* Ba2LuInSe5 (Cmc21): r²SCAN+rVV10 enthalpy of formation -1.91 eV/atom
* Sr2BiInO6 (P2_1/c, No. 14): r2SCAN Bi quadrupolar coupling magnitude 31.6 MHz, position of the highest-frequency peak in the bismuth NQR spectrum 5.03 MHz, principal EFG component V_zz at the In site -1.32 ×10²¹ V/m², electric field gradient asymmetry η at the indium nucleus 0.85, In quadrupolar coupling magnitude 24.7 MHz, position of the highest-frequency peak in the indium NQR spectrum 3.86 MHz
* tricalcium diphosphide (C2/m, No. 12): r²SCAN+rVV10 average Ca Bader charge 1.41 e, average P Bader charge -2.12 e
* Y4PdSeS2 (P2/m): r2SCAN atomic volume 22.6 A^3/atom
* CaIrZnGa (C2/m, No. 12): r2SCAN DOS(E_F) (with SOC) 0.38 per eV per atom
* Ca2SeS (P4/nmm): r2SCAN average Ca Bader charge 1.51 e, average Se Bader charge -1.49 e, average S Bader charge -1.53 e
* Mg4RhPtGe2 (P-6m2, No. 187): r2SCAN average Bader volume per Mg atom 6.5 Å^3, average Bader volume per Rh atom 33.9 Å^3, average Bader volume per Pt atom 34.8 Å^3, average Bader volume per Ge atom 22.4 Å^3
* Sc2Ir6P (Fm-3m, No. 225): r2SCAN theoretical bandgap 0.00 eV
* ScMg2Pt9 (P4/mmm, No. 123): r2SCAN unscreened plasma frequency 5.29 eV, Fermi-surface rms average of v_F 4.48 ×10⁵ m/s, resistivity–mean free path product (ρλ) 8.79 ×10⁻¹⁶ Ω m², lowest Drude plasma frequency 4.42 eV, largest principal plasma frequency 5.68 eV, figure of merit ρλ along the optimal transport axis 7.80 ×10⁻¹⁶ Ω m²
* Au2ZnBi (P2_1/m, No. 11): r2SCAN CIELAB lightness L* 86, CIELAB a* -1, b* coordinate in CIELAB colour space 3, CIELAB chroma C* 3
* Sc3PTe (P21/m): r2SCAN average Sc Bader charge 1.27 e, average P Bader charge -2.22 e, average Te Bader charge -1.59 e
* K3NpO4(OH)2 (Pccn, No. 56): r²SCAN with spin–orbit coupling spin-orbit-induced spin splitting in the valence band 0.00 meV, valence-band spin-splitting strength α_v 0.00 eV Å, SOC-induced conduction-band spin splitting 0.00 meV, CB spin-splitting coefficient α 0.00 eV Å